At the DFT (r2SCAN) level, C14 Laves phase CsNa2 (space group P63/mmc) shows an ωp (E ∥ a) of 2.8 eV and a c-axis plasma frequency of 2.7 eV.
At the DFT (r2SCAN) level, HfRh4Zn2In (space group P4/mmm) shows an unscreened plasma frequency of 3.7 eV, an rms Fermi velocity of 0.65 ×10⁶ m/s, a ħω_ln of 15 meV, a λ-weighted rms phonon frequency √⟨ω²⟩ of 18 meV, an electron-phonon coupling constant λ times mean square phonon energy of 26 meV² and a phonon energy at which the cumulative electron-phonon coupling λ(ω) reaches half its total of 17 meV.
At the DFT (r2SCAN) level, Mg4RuIrGe2 (space group P-6m2) shows an unscreened plasma frequency of 5.1 eV, an rms Fermi velocity of 0.56 ×10⁶ m/s, a ħω_ln of 13 meV, a λ-weighted rms phonon frequency √⟨ω²⟩ of 18 meV, an electron-phonon coupling constant λ times mean square phonon energy of 180 meV² and a phonon energy at which the cumulative electron-phonon coupling λ(ω) reaches half its total of 11 meV.
According to DFT (r2SCAN), CGaMo₂ MAX phase (space group P6₃/mmc) has an ωp (E ∥ a) of 5.9 eV and a c-axis plasma frequency of 3.7 eV.
At the DFT (r2SCAN) level, CoPPd (space group P4/nmm) shows an ωp (E ∥ a) of 2.5 eV and a c-axis plasma frequency of 2.6 eV.
At the DFT (PBEsol) level, CoPd₂Pt₅ (space group I4/mmm) shows a plasma energy of the carriers of each spin of 2.4 eV, a single-spin density of states at the Fermi energy of 0.81 per eV per atom, a λep in each spin channel of 0.34 and a transport e-ph coupling strength for each spin direction of 0.36.
According to PBEsol + spin-orbit coupling, TiTe4 (space group P4/mcc) has an unscreened plasma frequency of 1.9 eV, an rms Fermi velocity of 0.39 ×10⁶ m/s, a ħω_ln of 9.3 meV, a λ-weighted rms phonon frequency √⟨ω²⟩ of 15 meV, an electron-phonon coupling constant λ times mean square phonon energy of 51 meV² and a phonon energy at which the cumulative electron-phonon coupling λ(ω) reaches half its total of 11 meV.
According to DFT (r2SCAN), CsCl-type RuSi (space group Pm3̄m) has an unscreened plasma frequency of 5.7 eV, an rms Fermi velocity of 1.18 ×10⁶ m/s, a spin-summed Fermi-level DOS of 0.11 per eV per atom, a total e–ph coupling constant of 0.15, an electron–phonon transport coupling constant λtr of 0.16 and a median phonon energy weighted by α_tr²F(ω)/ω of 17 meV.